Computed values

ordered HgS0.125Se0.875 [#156]; SevenNet-0 (machine-learned potential); V/N 30 Å³/atom
HgZn5S5Se [#156], -2.4% [0001] uniaxial strain; r²SCAN; median photon energy of the optical transitions 6.374 eV; energy relative to the unstrained structure 4.631 meV per atom; σ (uniaxial, tension positive) -2.784 GPa
Ag4PdCu3 [#12]; EAM (force field); V/N 15 Å³/atom
Cu4Se [P-421c]; SevenNet-0 (machine-learned potential); max. Γ phonon freq. (computed cell) 245.1 cm⁻¹
IrPt2PdSi4 [#6], -2.4% [001] uniaxial strain; GGA-PBEsol; lattice parameter a 5.502 Å; lattice parameter b 3.611 Å; c-axis length 5.830 Å; mass per unit volume 11.49 g/cm3; avg. NN distance r_NN 2.405 Å; shortest Ir–neighbor distance in the first coordination shell 2.395 Å
Ga3AlN4 [P3m1], +1.6% uniaxial strain along [0001]; GGA-PBEsol; V/N 11 Å³/atom
KTmS2 [#166]; HSE06 (remark: doubtful); computed E_gap 3.0 eV
Zr2Pt2GaAl [#187]; r²SCAN; ΔE_f -1.0 eV per atom
CdPbSeTe [#129], under 1 GPa; r²SCAN; lattice parameter a 4.432 Å; c-axis length 11.81 Å; mass per unit volume 7.533 g/cm3; avg. NN distance r_NN 2.774 Å; shortest Se–neighbor distance in the first coordination shell 2.649 Å; maximum distance from Se to its first-shell neighbors 3.134 Å
Sr4Zr3O10 [#139], +2% [110] uniaxial strain; GGA-PBEsol; energy relative to the unstrained structure 3.239 meV per atom; σ (uniaxial, tension positive) 3.716 GPa
SmAg2Ge2 [#139], (001) biaxial strain, ε = +1%; MACE-MPA-0 (machine-learned potential); energy relative to the unstrained structure 1.511 meV per atom; average in-plane normal stress (+ tensile, − compressive) 1.168 GPa
C4H3Cl2NS [#14]; r2SCAN+D3(BJ); electron band mass 2.06 mₑ
Pb3Cd2S5 [#139]; GGA-PBEsol; V/N 23 Å³/atom
Sr2FeWO6 [#225], ferromagnetically ordered; BEEF-vdW (remark: doubtful: the cell isn't fully relaxed); magnetic moment 0.4 μB/atom
C12H12S4 [P21/c]; rev-vdW-DF2; computed minimum direct band gap 1.412 eV
Ti2Co4Al3 [#164]; r²SCAN; stiffness matrix element C13 73.29 GPa; stiffness matrix element C33 355.7 GPa; stiffness matrix element C44 76.46 GPa; maximum local spin moment 1.288 Bohr magnetons; Poisson's ratio (Voigt–Reuss–Hill average) 0.254; v_L (polycrystal) 6.670 km s⁻¹
C20H16Br2 [P-1], +0.75% biaxial strain in the (001) plane; HSE06+D3; maximum distance from C to its first-shell neighbors 1.485 Å; (001) out-of-plane strain -0.902 %
NaLiSc2S4 [#156]; sX-LDA; computed minimum direct band gap 3.190 eV
BaCaGeS4 [#11], uniaxial strain ∥ [100]: -3%, transverse dimensions constant; evGW0@PBEsol; computed minimum direct band gap 4.345 eV
BaSr2Cd3O6 [#5]; r2SCAN+rVV10; V/N 18 Å³/atom
MgNi5Sn [#123], at the lattice parameters of MgPd5Sn; GGA-PBEsol; electronic DOS in a window of about ±0.2 eV centered on the Fermi energy 1.252 states/eV per atom; spin polarization near E_F -53.00 %; Hill shear modulus 23.09 GPa; isotropic Young's modulus in the Voigt–Reuss–Hill (VRH) scheme 57.56 GPa; stiffness matrix element C11 53.85 GPa; stiffness matrix element C12 20.15 GPa
Rb2NaAuH6 [#139]; GGA-PBEsol; V/N 17 Å³/atom
AgZrPO5 [#15]; HSE06+BSE; E_B of the lowest-lying direct exciton 0.854 eV; lowest dipole-allowed exciton energy 3.851 eV; BSE refractive index at 589 nm 1.923
ordered Hf0.5Zr0.5Al2 [#216]; vdW-DF2; ΔE_f -0.5 eV per atom